Simulation summary

At the rev-vdW-DF2 level, trigonal CrSCl in P3m1, no. 156 (under 2 GPa) shows a cell volume per atom of 18.3 Å3/atom.